[rev-vdW-DF2] decomposition of surface-bound CCCCC to surface-bound CCC and C2 on aluminum-terminated Al3Ta(110) (remark: this method missed its lab check): ETS − EIS, with the adsorbed reactant as initial state = 0.94 eV
[optB88-vdW//rev-vdW-DF2] IrI2* → IrI* + I* on Ir(111) (remark: the same calculation in rev-vdW-DF2 missed its lab check): ETS − EIS, with the adsorbed reactant as initial state = 0.26 eV